Simulation summary

NiSi (nickel monosilicide) in Pnma, No. 62, 0.2 atomic percent excess silicon by r2SCAN + dilute-defect thermodynamics (remark: this method missed its lab check on diffusion in compounds; a lower path may exist) -> effective activation energy at 300 °C of diffusion by the Ni vacancy, formation plus migration (along b) 2.25 eV, effective activation energy at 300 °C of diffusion by the Si antisite-vacancy pair, formation plus migration (along b) 1.93 eV
Al3Ni5 in Cmmm, No. 65, 0.2 at.% Ni excess, a < b by PBEsol + dilute-defect thermodynamics (remark: the same calculation in r2SCAN missed its lab check on diffusion in compounds) -> effective activation energy at 300 °C of diffusion by the Ni vacancy, formation plus migration (along a) 2.57 eV, effective activation energy at 300 °C of diffusion by the Ni interstitial, formation plus migration (along a) 4.04 eV
NiAl3 in Pnma, No. 62, 0.2 atomic percent excess aluminum by PBEsol + dilute-defect thermodynamics (remark: the same calculation in r2SCAN missed its lab check on diffusion in compounds; a lower path may exist) -> effective activation energy at 300 °C of diffusion by the Ni vacancy, formation plus migration (along a) 2.62 eV, effective activation energy at 300 °C of diffusion by the Al antisite-vacancy pair, formation plus migration (along a) 2.95 eV, effective activation energy at 300 °C of diffusion by the Ni antisite-vacancy pair, formation plus migration (along a) 5.21 eV
NiSi2 in Fm-3m, 0.2 at.% excess Si by PBEsol + dilute-defect thermodynamics (remark: the same calculation in r2SCAN missed its lab check on diffusion in compounds; which defect holds an off-stoichiometry is unsure) -> effective activation energy at 300 °C of diffusion by the Ni vacancy, formation plus migration 2.20 eV, effective activation energy at 300 °C of diffusion by the Si vacancy, formation plus migration 2.44 eV, effective activation energy at 300 °C of diffusion by the Ni antisite-vacancy pair, formation plus migration 4.97 eV, effective activation energy at 300 °C of diffusion by the divacancy, formation plus migration 2.56 eV, effective activation energy at 300 °C of diffusion by the Ni interstitial, formation plus migration 4.60 eV, effective activation energy at 300 °C of diffusion by the Si interstitial, formation plus migration 3.73 eV